First-principles data

[PET-MAD-S 1.6 (machine-learned potential)] YZn3Al4 (space group P4/mmm) (remark: without LO-TO splitting): top zone-centre optical mode = 316 1/cm
[GGA-PBEsol] CaTlSbBr2F4 (space group C2): lowest optical phonon frequency at Γ (imaginary shown as negative) = -41.56 1/cm, average high-frequency dielectric constant = 3.592, zero-frequency electronic refractive index (directional average) = 1.895
[r²SCAN] Nb5Cr (space group Cmmm), -2.4% equibiaxial strain in (010): cell volume per atom = 16.8 Å³ per atom
[DD-RSH-CAM] YScInN3 (space group P3m1), -2.25% biaxial strain in the (10-10) plane: calculated direct gap Eg,dir = 3.166 eV
[optB88-vdW] Mg3GeC2N6 (space group C2/m) (remark: doubtful: it includes the strain energy of another functional's geometry): formation energy per atom = -0.59 eV/atom
[r²SCAN] In5GaAs2P4 (space group C2): mean distance between the phosphorus site and the 4 closest atoms = 2.536 Å
[BEEF-vdW] Ti2Te (space group P63/mmc): formation energy per atom = -0.24 eV/atom
[GGA-PBEsol] MgTaRuIr (space group F-43m): longitudinal sound velocity vl (polycrystalline) = 5.378 km s⁻¹, isotropic aggregate VS = 3.004 km s⁻¹, θD from elastic constants = 404.2 K